formula; space group; system; functional; remark; result
SnHgCu₂SSe₃; No. 8; In_Sn, 1 in every 4 substituted; BEEF-vdW; doubtful: it includes the strain energy of another functional's geometry; ΔE_sub -0.22 eV
MgBeSe2; Cm; (010) surface, 9.6 Å film; HSE; -; E_vac − E_VBM 6.53 eV
Al₂InTi₃; No. 123; (1 1 0) slab, slab thickness = 8.1 Å; GGA-PBEsol; -; work function Φ 4.12 eV
LaPd4In2; I4/mmm; (101) surface, 4.4 Å film; HSE; -; mean density of states in a window of roughly ±0.2 eV centred on E_F 0.526 states/eV per atom